DFT results

1. ringwoodite (Mg2SiO4), +2% biaxial strain in the (110) plane: r²SCAN ε(0) 8.1; vs experiment: unstrained Mg2SiO4 (forsterite, Pnma): static permittivity = 6.2 (at 1 MHz)
2. IrSiS in P21/c: PBEsol ε(0) 18.9
3. NaHO in Cmc2_1: r²SCAN ε(0) 6.7
4. hexagonal La2O3 in P-3m1, -1.5% uniaxial strain along [1-100]: PBEsol ε(0) 26.3; vs experiment: unstrained La2O3 (P-3m1): static permittivity = 30 (approximate)
5. TlI in Fm-3m: SOGGA ε(0) 17.4; vs experiment: TlI (orthorhombic, Cmcm): static permittivity = 21.2 (293 K, at 10 kHz)
6. PtLi2K2O4 in C2/m: PBEsol ε(0) 10.1
7. Ga2SSe2 in I4_1md: PBEsol ε(0) 8.5
8. GeSe2O6 in P2_1/c, +1% biaxial strain in the (100) plane: r²SCAN ε(0) 7.3
9. Pb4O2F2IBr in Cmm2: PBEsol ε(0) 24.5
10. K2MgSiS4 in I-42m: PBEsol ε(0) 7.8
11. AuK2Cs3Sb2 in R-3m, +1.2% biaxial strain in the (0001) plane: PBEsol ε(0) 14.4
12. CuNa2RbO2 in I4mm: PBEsol ε(0) 9.7